DFT results

- Mg2STe (110) [No. 122], d_slab = 4.3 Å: GGA-PBEsol electron affinity 3.14 eV
- In2KCsI4 [No. 10], neutral V_In (site 1 of 2), 32-atom simulation cell, with respect to the elemental phases: r2SCAN+rVV10 formation energy 0.93 eV